1. bare Cu(111) versus amorphous SiO2 with 4.1 OH per nm², initial uptake of HfCl4 after the inhibitor trichloro(propyl)silane (100 Pa; a full layer wherever it stays), precursor at 10 Pa: transition-state theory on rev-vdW-DF2//r2SCAN+rVV10 (no better than guessing on published processes) (remark: this method missed its lab check on sticking probabilities; first steps on ideal surfaces, not a film's selectivity; one patch of a glass that a learned potential made; the limits are for a further step that takes 1 s or no time; the slab has a lower form; this approach missed its lab check on selectivity) lower bound on the uptake rate on Cu(111) relative to that on SiO2 at 150 °C, as log10 -8.7, lower bound on the uptake rate on Cu(111) relative to that on SiO2 at 250 °C, as log10 -9.8, lower bound on the uptake rate on Cu(111) relative to that on SiO2 at 350 °C, as log10 -10.1, upper limit of the common logarithm of the uptake rate on Cu(111) divided by that on SiO2, 150 °C 0.1, upper limit of the common logarithm of the uptake rate on Cu(111) divided by that on SiO2, 250 °C 0.4, upper limit of the common logarithm of the uptake rate on Cu(111) divided by that on SiO2, 350 °C 0.9